gaseous TaCl4, 10 Pa in 100 Pa of N2
functional: unimolecular rate theory on PBE0-D3(BJ)
remark: the same calculation in ωB97M-V missed its lab check on main-group rates; a ground state's spin is unsure
log10 of the upper-bound overall first-order rate of one-step unimolecular decomposition in s⁻¹ at 100 °C: -43.9
log10 of the upper-bound overall first-order rate of one-step unimolecular decomposition in s⁻¹ at 200 °C: -31.2
log10 of the upper-bound overall first-order rate of one-step unimolecular decomposition in s⁻¹ at 300 °C: -23.0
log10 of the upper-bound overall first-order rate of one-step unimolecular decomposition in s⁻¹ at 400 °C: -17.3

amorphous In-Ga-Zn oxide (In:Ga:Zn = 2:2:1), O atom (bonded to 1 In and 2 Ga; 2.99 Å from the defect) at interstitial H (charge -1; as a hydroxyl; nearest metals In at 2.6 Å, In at 2.8 Å, In at 2.9 Å, Ga at 3.0 Å and In at 3.1 Å)
functional: HSE06 on r2SCAN geometries
remark: such values missed their lab check; a learned potential made the glass; the structure isn't a minimum in HSE06; metals trap two of the electrons, and in HSE06 such forms are almost never as stable as charge +1; includes a lasting rearrangement of the glass
¹⁷O C_Q: 5.70 MHz

CO* → C* + O* on O-precovered Mo(110) (10.7 O/nm²), periodic surface cell of 1.12 square nanometres
functional: harmonic transition-state theory on r2SCAN+rVV10//rev-vdW-DF2
remark: the same calculation in rev-vdW-DF2 missed its lab check on clean surfaces' barriers; the layer has a lower arrangement that the search missed; the layer rearranges into a higher form than its reference, and a lower one may exist
log10 of the forward rate constant in s⁻¹ at 200 °C: 0.6
log10 of the forward rate constant in s⁻¹ at 300 °C: 2.5
log10 of the forward rate constant in s⁻¹ at 400 °C: 3.8
log10 of the site-normalized backward rate constant in s⁻¹ at unit coverages, 300 °C: -10.5

neutral Ca atom interacting with a neutral Ba atom in vacuum, lowest-lying electronic state obtained
functional: scalar-relativistic r2SCAN
highest occupied one-electron energy level at an internuclear separation of 2.2 Å: -2.84 eV
highest occupied one-electron energy level at an internuclear separation of 2.4 Å: -2.87 eV
highest occupied one-electron energy level at an internuclear separation of 2.6 Å: -2.90 eV
highest occupied one-electron energy level at an internuclear separation of 2.8 Å: -2.87 eV
highest occupied one-electron energy level at an internuclear separation of 3 Å: -2.66 eV
highest occupied one-electron energy level at an internuclear separation of 3.25 Å: -2.43 eV

aqueous oxidation of the Si-Si bond of SiH(OSiH3)2-SiH3 (a cluster model of silicon's native oxide) by H2O2, 3 extra explicit H2O, [etchant] = 1 M, multistep oxidation pathway
functional: ωB97M-V/C-PCM//B3LYP-D4
remark: this method missed its lab check
Gibbs free energy barrier at 25 °C (largest rise from the reactants or any preceding minimum): 110.1 kJ mol⁻¹
log10 k (Eyring, per bond, k in s⁻¹, 25 °C, 1 M etchant): -6.5

neutral Cu atom interacting with a neutral Os atom in vacuum, lowest-lying state found, measured from the free-atom dissociation limit
functional: scalar-relativistic r2SCAN
remark: not checked against measurements
interaction potential at an internuclear distance of 0.8 Å: 426.2 eV
interaction potential at an internuclear distance of 0.9 Å: 250.8 eV

pristine C54 TiSi2(001), F atom (bonded to Ti of the surface; one of 2 alike) of reacted F2 (split into 2 × F (on Ti)), surface concentration Γ = 0.64 nm⁻²
functional: r2SCAN ΔSCF on r2SCAN+rVV10 geometries
remark: not checked against measurements; the thin slab distorts; the surface is metastable, as it has a lower form; other products may be lower
F 1s core-level shift vs. F-bonded F in gaseous F2 (adsorbate-free surface work function added to the binding energy): -9.20 eV
initial-state (IS) contribution to the F 1s core-electron binding energy (CEBE) shift from F bound to another F atom in gaseous F2, corrected by adding the adsorbate-free substrate's work function: -4.61 eV
final-state contribution to the F 1s core-level shift relative to F bonded to F in gas-phase F2 after adding the work function of the adsorbate-free surface: -4.59 eV

dissociation of an isolated MgHCl molecule into MgCl and H⁻ upon capture of a free electron
functional: r2SCAN-D4//ωB97X-D3(BJ)
remark: not checked against measurements
thermodynamic threshold energy at 0 K: 2.13 eV

NH3 on the (111) surface of nickel
functional: detailed balance with unit sticking on RPBE//rev-vdW-DF2
remark: the same calculation in rev-vdW-DF2 missed its lab check on binding energies
log10(k_des/s⁻¹) at 200 °C: 11.1
log10(k_des/s⁻¹) at 300 °C: 11.8
log10(k_des/s⁻¹) at 400 °C: 12.2

gaseous CH2OCHO
functional: ωB97M-V//ωB97X-D3(BJ)
remark: not checked against measurements
adiabatic electron affinity (AEA): 0.79 eV

Ga-doped wurtzite Al0.67Sc0.33N with Ga on 16.7% of cation sites, (0001) film, +3% biaxial strain, one Al24Sc16Ga8N48 SQS
functional: LDA
remark: not checked against measurements
c-axis longitudinal acoustic velocity with piezoelectric stiffening: 7.76 km/s

monoclinic HfO2, H-H pair (H_{i}–H_{i}), net spin moment: 1 μB for charge -1, 0 μB for charge -2, metastable defect configuration for charge -1
functional: DD-r2SCAN
remark: one charge is never the lowest (negative U); it has rearranged away from the named sites; the pair isn't bound at some charges; the host also self-traps holes; such values missed their lab check
vertical transition energy for radiative hole capture, initial charge state -2: 1.61 eV
vertical excitation energy from the VBM to the defect level, initial charge state -1: 5.39 eV

underdense amorphous InGaZnO4 of density 5.53 g/cm³, O atom (bonded to 1 In, 1 Ga and 1 Zn at 1.84 to 2.16 Å), undefected host, quenched structure no. 1
functional: r²SCAN
remark: such values missed their lab check; a learned potential made the glass
¹⁷O C_Q: 4.56 MHz
quadrupole asymmetry parameter η: 0.13

clean Ru(0001), HfCl4 adsorbed on a full inhibitor layer of acetic acid (bound by AcOH → C2H3O2* + ½ H2; 7.6 per nm²), less one molecule per cell,, 1.57 nm² periodic slab model
functional: transition-state theory on optB88-vdW//r2SCAN+rVV10
remark: not checked against measurements; the inhibitors move aside, over an unknown barrier; with estimated vibrations
molecular desorption activation energy from the local Arrhenius slope at 250 °C: 1.02 eV
lg(k_des/s⁻¹), molecular desorption, T = 150 °C: 5.4
lg(k_des/s⁻¹), molecular desorption, T = 250 °C: 7.7
lg(k_des/s⁻¹), molecular desorption, T = 350 °C: 9.3

monoclinic ZrO2 in P21/c, Te on O's site, on the O site with 4 Zr neighbours at a mean 2.21 Å, net spin 0 μB at charge +4 and 1 μB at charge +3
functional: DD-r2SCAN
remark: it has rearranged away from the named sites; one charge is never the lowest (negative U); an unsure charge correction; such values missed their lab check
emission FWHM at 0 K for electron capture in charge state +4: 0.50 eV

the gas-phase dissociative ionization e⁻ + Hf(OMe)4(AsH3) → Hf(OMe)3(AsH3) + OCH3⁺ (rearranged) + 2 e⁻
functional: ωB97M-V//ωB97X-D3(BJ)
remark: not checked against measurements
thermodynamic threshold energy at 0 K: 12.26 eV

interstitial O2 in a-Ga2O3, void-adjacent site average
functional: DD-PBE0
remark: a learned potential made the glass; not checked against measurements, and a related check on crystals missed
(0/-2) level's depth below the conduction band minimum: 1.55 eV
(0/-1) level's depth below the conduction band minimum: 1.42 eV
(-1/-2) level's depth below the conduction band minimum: 1.69 eV

interstitial H in amorphous In-Zn oxide (In:Zn = 1:5), mean over samples
functional: HISS
remark: a learned potential made the glass; the activation energy is too high, to judge by measurements
long-range migration barrier from the lowest-energy site, charge state +1: 1.30 eV

Al_i in CDO (SiCOH), CH3/Si = 2/3, Fermi level at the middle of the band gap
functional: r2SCAN+rVV10 on r2SCAN geometries
remark: not checked against measurements; the glass is a bond-switching model
minimum-energy charge state q: 1 e

an isolated pair of neutral F and V atoms, lowest electronic state found, the interaction energy over the bare nuclei's repulsion
functional: scalar-relativistic r2SCAN
remark: not checked against measurements
ratio of the interatomic potential to the unscreened nuclear Coulomb repulsion at 0.4 Å: 0.121
ratio of the interatomic potential to the unscreened nuclear Coulomb repulsion at 0.45 Å: 0.0982
ratio of the interatomic potential to the unscreened nuclear Coulomb repulsion at 0.5 Å: 0.0784
ratio of the interatomic potential to the unscreened nuclear Coulomb repulsion at 0.6 Å: 0.0492

reaction cod* → cyclo[CH2CH2CHCHCH2CHCHCH]* + H* on Si-terminated PtSi(011) (axes b < a < c), cod: 1,5-cyclooctadiene
functional: rev-vdW-DF2
breaking C-H bond distance at the TS: 1.44 Å
rigid-slab imaginary frequency at the first-order saddle point, given as a positive number: 733 cm-1
net adsorbate charge at the transition state from Bader analysis: -0.91 e
zero-point energy correction to the forward activation energy: -0.17 eV

aqueous Si(OH)F2-OSiH3 + H3PO4 + H3O⁺ reaction (Si–O cleavage, SiO2 cluster model), 3 more waters included explicitly, 1 mol dm⁻³ etchant with its components already associated, proceeds associatively
functional: LC-ωPBE-D3(BJ)/SMD//B3LYP-D4
remark: this method missed its lab check
Gibbs free energy of the product complex relative to the separated reactants at 25 °C: 36.5 kJ mol⁻¹

gaseous PtBr4⁺, quartet, cation of: platinum tetrabromide
functional: B2GP-PLYP-D3(BJ)//ωB97X-D3(BJ)
remark: a ground state's spin is unsure
doublet-state electronic energy with respect to the quartet state: 0.11 eV

α-Al2O3, Ga incorporated on the Al sublattice (GaAl), RTA at 300 K, 1×10²⁰ cm⁻³ defects in the -2 charge state, Ga displaced from the lattice site on relaxation, without phonon–carrier scattering
functional: HSE06 (partly with r2SCAN force constants) + T-matrix and Boltzmann transport
remark: the same calculation in r2SCAN missed its lab check on dopants that give free carriers; the defect's scattering is probably a little low; may not be converged in the phonon mesh
phonon frequency at 50% cumulative lattice thermal conductivity: 4.1 THz
phonon mean free path at 50% cumulative thermal conductivity: 40 nm

H⁺ fragment ion production via e⁻ + ReH4 → ReH3 + H⁺ + 2e⁻ in the gas phase
functional: r2SCAN-D4//ωB97X-D3(BJ)
remark: not checked against measurements; a ground state's spin is unsure
thermodynamic threshold energy at 0 K: 16.46 eV

amorphous mixed oxide of indium, gallium and zinc in the atomic proportions 1:1:4, O atom (bonded to 1 In, 1 Ga and 1 Zn; 3.25 Å from the defect) at interstitial H (charge -1; as a hydroxyl; nearest metals Zn at 2.4 Å, Zn at 2.4 Å, Ga at 3.1 Å, In at 3.4 Å and Ga at 3.4 Å)
functional: r²SCAN
remark: such values missed their lab check; a learned potential made the glass; metals trap two of the electrons, and in HSE06 such forms are almost never as stable as charge +1
¹⁷O C_Q: 4.60 MHz
quadrupole asymmetry parameter η: 0.86

Si(111):H with one H per top Si, etch step (*Si)3SiCl + Cl2(g) → (*Si)2SiCl2 + *SiCl (Cl2 breaking the Si-Si back bond), in-plane supercell area: 1.15 nm2
functional: RPBE//r2SCAN+rVV10
remark: r2SCAN+rVV10 missed its lab check on barriers; a ligand bridges two atoms, which the equation doesn't show; a lower path may exist; other bonds change too
activation barrier in the reverse direction: 0.76 eV

Pca2₁ ZrO2 with Ca on 3.12% and Mo on 3.12% of the cation sites, fully relaxed at zero stress, one Zr30CaMoO64 special quasirandom structure, uniform switching path that exchanges the polar and spacer layers
functional: r2SCAN+rVV10
anion switching displacement relative to the cations (mean): 0.565 Å
effective charge per anion over the polarization reversal path: -1.97 e

gaseous Mo(NH2O)(OH)I2
functional: r2SCAN-D4//ωB97X-D3(BJ)
remark: the singlet is spin-contaminated, so the true gap may be twice this
singlet–triplet energy difference (singlet minus triplet): 40.9 kJ mol⁻¹

Al at the fcc Cu Σ9 (114)[1-10] symmetric tilt GB, X_Cu substitutional at the GB, distance to GB plane 3.2 Å, one X atom per 1.08 nm²
functional: r²SCAN
remark: this method missed its lab check
impurity segregation energy with respect to the substitutional position in bulk Cu (negative = attractive): 0.03 eV

reaction Ir(CH2CHCH2)3(g) + 3/2 chd(g) → Ir(s) + 3/2 C6H6(g) + 3 CH3CHCH2(g), chd: 1,3-cyclohexadiene
functional: rev-vdW-DF2
remark: this method missed its lab check, putting depositions too far uphill
reaction energy from total electronic energies: -2.55 eV
free energy of reaction, ΔGr, at 200 °C and a partial pressure of 1 bar for each gas: -4.34 eV
free energy of reaction, ΔGr, at 300 °C and a partial pressure of 1 bar for each gas: -4.69 eV
free energy of reaction, ΔGr, at 400 °C and a partial pressure of 1 bar for each gas: -5.04 eV

product complex of the gas-phase ligand exchange Ru(C2H5)Cp(CO)2 + AlI3 → RuCpI(CO)2 + Al(C2H5)I2, singlet spin state
functional: r2SCAN-D4//ωB97X-D3(BJ)
remark: not checked against measurements
enthalpy relative to the separated reactants at 298 K: -80.2 kJ mol⁻¹